First-principles data

DFT-HSE06 predicts that nitrogen incorporated in place of oxygen in an amorphous oxide of In, Ga and Zn in the atomic ratio 5:1:3 (O site originally coordinated by three In (2.07, 2.23, 2.34 Å) and one Zn (2.15 Å)) (remark: a learned potential made the glass; not checked against measurements, and a related check on crystals missed; a single hole may be bound too weakly; one site in one model; may include the glass's own relaxation) has an effective correlation energy U of 0.57 eV.
rev-vdW-DF2//r2SCAN+rVV10 predicts that the reaction Hf(acac)2* + 2 F* → HfF2(acac)2(g) at the added Hf atom (originally bonded to 6 F) on HfF$_4$(100) carrying one additional HfF$_4$ formula unit (lateral cell area of 1.52 nm²) (remark: not checked against measurements) has an E$_{des}$ of the etch product of 2.38 eV.
rev-vdW-DF2 gives the dissociation of SiI$_2$N(C(CH$_3$)(NCH$_3$))(CH$_3$)* into Me-amd* and SiI$_2$* on the Si-terminated IrSi(011) surface (axes b < a < c) (Me-amd: N,N'-dimethylacetamidinate) (remark: this method missed its lab check) an E$_{TS}$ − E$_{IS}$, with the adsorbed reactant as initial state of 0.52 eV.
LAK on r2SCAN geometries predicts that an O atom (bonded to 2 In and 2 Zn; 2.64 Å from the defect) at an O vacancy holding one H (charge -1; as H on metal; the missing O was bonded to 3 In; nearest metals In at 1.6 Å, In at 2.1 Å, In at 2.2 Å, Ga at 2.9 Å and Ga at 3.5 Å) in InGaZnO$_4$ quenched into the amorphous state at 3 K ps⁻¹ (remark: such values missed their lab check; a learned potential made the glass; metals trap two of the electrons, and in HSE06 such forms are almost never as stable as charge +1) has a ¹⁷O QCC (C_Q) of 1.52 MHz.
DFT (LDA) predicts that polar orthorhombic Hf$_{0.5}$Zr$_{0.5}$O$_2$ whose cation sites are 6.25% Y and 3.12% Ti, with 1.56% of the O sites vacant to compensate (unstressed, disorder represented by a single Zr$_{15}$Hf$_{14}$Y$_2$TiO$_{63}$ quasirandom cell) (remark: not checked against measurements) has a Hill average of the bulk modulus, K$_H$ of 227 GPa and a VRH shear modulus of 104 GPa.
r2SCAN+rVV10//rev-vdW-DF2 predicts that the reaction Mo(NH2)(Cp)* + H* → Mo(NH2)* + CpH* on Mo/N-terminated β-Mo2N(001) (remark: this method puts whole depositions too far uphill) has a reaction energy for separately adsorbed reactants and products of 0.67 eV.
ωB97M-V//r2SCAN+rVV10 predicts that the reaction Ga* + Al(CH3)3(g) → [1 Al in Ga's place]* + Ga(CH3)3(g) at a top Ga atom (originally bonded to 3 O) on β-Ga$_2$O$_3$ (010), clean surface (lateral cell area of 1.37 nm²) (remark: not checked against measurements; the surface is metastable, as it has a lower form) has a calculated reaction energy of the conversion reaction of -2.29 eV.
r2SCAN (VASP) predicts that Ge occupying the C lattice site at a (4,4)-type quadruple Shockley fault lying in the (0001) plane of silicon carbide (SiC) (P6$_3$mc) (4H, Zhdanov sequence towards the Si face, q = 0) has a Q$_{Bader}$(Ge), site nearest the fault plane of -1.9 e, a distance from Ge on the site closest to the fault plane to its nearest Si neighbor of 2.159 Å, a Ge off-site displacement (site nearest the fault plane) of 0.00 Å, a Bader charge on Ge in the bulk-like region far from the fault of -1.9 e, a shortest nearest-neighbour distance d(Ge–Si) at a site remote from the fault of 2.163 Å and a distance of the Ge atom from its ideal site in the bulk-like region far from the fault of 0.02 Å.
HISS predicts that a peroxide defect formed by hole self-trapping (charge state +2) in amorphous In-Ga-Zn-O (In:Ga:Zn = 1:3:6) (on atoms within a few Å of an O site at the top of the valence band, originally bonded to Zn at 1.96 Å, Zn at 1.96 Å, Zn at 2.02 Å, Zn at 2.04 Å, Fermi level at the conduction band minimum, against the perfect film) (remark: a learned potential made the glass; not checked against measurements, and a related check on crystals missed; one site in one model) has an E$_{form}$, charge state +2 of 4.29 eV.
rev-vdW-DF2//r2SCAN+rVV10 predicts that bis(cyclopentadienyl)dihydridomolybdenum adsorbed on a full inhibitor layer of bis(dimethylamino)dimethylsilane (bound by SiMe2(NMe2)2 + H* → SiC4H12N* + C2H7N; 1.8 per nm²), less one molecule per cell, on a-Al$_2$O$_3$ slab with 7.2 surface OH per nm² (lateral cell area: 1.11 nm²) (remark: not checked against measurements; one patch of a glass that a learned potential made; the slab has a lower form) has a molecular E$_{ads}$, negative for exothermic adsorption of -1.02 eV.
HSE06 on r2SCAN+rVV10 geometries predicts that polar Pca2₁ HfO$_2$ with cation-site fractions of 12.5% Al and 12.5% Nb (no applied stress, one quasirandom Hf$_{24}$Al$_4$Nb$_4$O$_{64}$ supercell, lowest-energy route found for polarity inversion of 32 f.u., path unconstrained) (remark: the saddle is unconfirmed) has a calculated VBM–CBM gap (at the transition state) of 4.89 eV.
r2SCAN+rVV10 with PBEsol's Born charges and ε∞ gives a SrTiO$_3$/LaScO$_3$ superlattice (perovskite structure, (111) orientation) (2 and 2 cation planes in turn, stress-free, space group P1, pseudocubic axes a ≤ b ≤ c, single domain at 0 K and fixed strain) (remark: this method missed its lab check; the cell is polar, so this may be a frozen ferroelectric's response; omits the quantum motion that keeps real SrTiO3 non-polar) a mean static dielectric constant ε$_0$ of 48.3, a static permittivity ε$_⊥$ perpendicular to the layers of 49.9, a static κ along the a axis of 48.4, a b-axis static k value of 47.3 and a c-axis static dielectric constant of 49.1.
RPBE gives Ta at the Mo(001)/TiN(001) coincidence interface (1 solute per 0.79 nm², 8:9 surface unit cell match, twist angle 45°, TiN strain -0.7% and -0.7%) (remark: the same calculation in r2SCAN missed its lab check; an idealized interface, with no sites tried inside the TiN) a Rice-Wang strengthening energy per solute atom (positive = strengthening, negative = embrittling), solute remaining on the TiN surface of 4.98 eV.
DFT (LDA) predicts that a van der Waals bilayer of MoSSe in AbA BcB registry with the S sides of its two S-Mo-Se layers facing each other (bottom-up stacking notation, uppercase anions, clamped-ion calculation in an external out-of-plane field D/ε0 (up is positive), top-minus-bottom vacuum potential difference with the external ramp removed) (remark: not checked against measurements) has an electrostatic potential difference at -2 V/nm (above minus below, excluding the applied field's own drop) of -2267.8 mV, an electrostatic potential difference at -1 V/nm (above minus below, excluding the applied field's own drop) of -1184.4 mV, an electrostatic potential difference at -0.4 V/nm (above minus below, excluding the applied field's own drop) of -534.5 mV, an electrostatic potential difference at 0 V/nm (above minus below, excluding the applied field's own drop) of -101.1 mV, an electrostatic potential difference at 0.4 V/nm (above minus below, excluding the applied field's own drop) of 332.3 mV and an electrostatic potential difference at 1 V/nm (above minus below, excluding the applied field's own drop) of 982.1 mV.
DFT-r2SCAN predicts that oxygen vacancy (V_O) in amorphous indium gallium zinc oxide with In:Ga:Zn = 3:1:1 (independent structural model 3 with 168 atoms) (remark: a learned potential made the glass; not checked against measurements; the RPA puts such levels lower in energy; the neutral vacancy may ionise in a larger cell) has a defect level +2/0 below E$_C$ (positive = below the CBM), with each charge state at its minimum-energy site of -0.35 eV.
rev-vdW-DF2//r2SCAN+rVV10 predicts that the etch step (*O)SiF3 + CF4(g) → *OCF3 + SiF4(g) (CF4 breaking the last Si-O back bond; once the site has reacted with 1 HF) on amorphous SiO2 with 4.1 F per nm² (at the Si that starts bonded to F at 1.56, F at 1.57, F at 1.57 and O at 1.61 Å, whose 1.61 Å bond breaks, 1.45 nm² cell) (remark: not checked against measurements; one patch of a glass that a learned potential made; one site of one small amorphous model; the surface is metastable, as it has a lower form) has a binding energy of the reactant to the surface (negative if bound) of -0.13 eV, a relative energy of the separated products (separated reactants = 0) of -0.02 eV, an E(adsorbed products) − E(separated reactants) of -0.25 eV and an E$_{des}$ of the gaseous product of 0.23 eV.
r2SCAN on r2SCAN+rVV10 geometries gives a Cl atom (in Cl3Zr; bonded to Zr; accepting an H bond from N; one of 2 alike) of the adsorbed product of the step N-H* + ZrCl4 → N-ZrCl3* + HCl on (0001) surface of β-Si$_3$N$_4$ with NH$_2$ and NH coverages of 6.0 and 6.0 nm⁻² (adsorption density 0.67 nm⁻²) (remark: the product may have lower forms) a ground-state Bader charge of Cl of -0.71 e, a QTAIM charge of Cl in the presence of the core hole, including the hole's charge of 0.03 e, an adsorbate's uptake of Bader electrons in response to core ionisation (overstates the charge transfer) of 0.25 and a spread of the Cl 2p3/2 initial-state shifts across like atoms (highest minus lowest) of 0.20 eV.
DFT-r2SCAN predicts that Cl_Ni at the NiAl(110)//Ru(0001) CSL interface (substitutional Ni site, distance to interface 1.3 Å, area per solute atom 0.93 nm², surface unit cell ratio 8:15, rotation angle 30°, Ru strain -0.2% and -2.2%) (remark: not checked against measurements; an idealized interface, with no sites tried inside the Ru) has a ΔE$_{seg}$ from a substitutional site in bulk NiAl (negative = attractive) of -1.84 eV.
HSE06-D3(BJ)//r2SCAN+rVV10 predicts that an inhibitor layer of (dimethylamino)trimethylsilane (bound by SiMe3(NMe2) + H* → SiC3H9* + C2H7N) on wurtzite CoO(0001) with 5.7 bridging OH per nm² (a model of cobalt's native oxide) (1.40 nm² cell) (remark: r2SCAN+rVV10 missed its lab check on layers' densities and losses; this layer may not form) has a saturation coverage θ$_{sat}$ (filled until no sites remain or further molecules gain over 0.5 eV less than the first) of 2.8 molecules per nm².
r2SCAN+rVV10//rev-vdW-DF2 predicts that the reaction NH2* → NH* + H* on Si-terminated ZrSi2(021) (axes c < a < b) (remark: not checked against measurements) has a reaction energy for separately adsorbed reactants and products of -0.03 eV.
r2SCAN+rVV10 gives N in place of O at the 180° domain wall on (010) in polar orthorhombic (Pca21) Hf0.5Zr0.5O2 (with the tetragonal pattern kept and the polar layers in register, cations ordered in planes that alternate along c, at -2% biaxial strain across the polar axis, charge -1, defect at (0.25, 0.75, 0.25) of the non-polar parent's cell, 3-fold O site, one defect per 53 Å² of wall) (remark: not checked against measurements; the periodic cell distorts the wall's potential step; uncorrected for its images' field, which can attract the wall) an absolute energy difference between the two domains of 0.074 eV.
a mean-field microkinetic model on r2SCAN+rVV10//rev-vdW-DF2 (worse than guessing on published processes) predicts that thermal ALD of Rh on Rh(111) from Rh(hfac)(CO)2, then N2H4 (doses: 10 Pa for 2 s then 100 Pa for 10 s, with 5 s purges, hfac: hexafluoroacetylacetonate) (remark: this model missed its lab check; the model has no sink for the precursor's carbon, so any that stays limits growth; the slab's lower magnetic state isn't used; no growth of Rh, with solid C favoured; that may be false, as this functional puts deposition too far uphill) has a net Rh gain per ALD cycle at a substrate temperature of 100 °C of 0.00 atoms/nm² and a net Rh gain per ALD cycle at a substrate temperature of 200 °C of 0.018 atoms/nm².
DFT-PBEsol gives randomly placed Cu vacancies in CuAl (C2/m) (12.0 per 100 lattice sites, or 24% of the Cu sites) a root mean square deviation (RMSD) of atomic positions from the lattice sites of 0.21 Å and a largest principal strain against the perfect crystal at equal volume (in any cell, uncertain by up to 2 points) of 2.6 %.
DFT-PBEsol gives tetragonal (P42/nmc) HfO2 with Zr on 75% of the cation sites, with the dopants filling adjacent cation planes in turn, normal to the polar phase's c axis (stress-free, Zr24Hf8O64 cell) a min(a$_{pc}$, b$_{pc}$, c$_{pc}$) of 5.063 Å, an intermediate axis length of the pseudocubic unit cell of 5.063 Å and a length of the longest pseudocubic cell edge of 5.176 Å.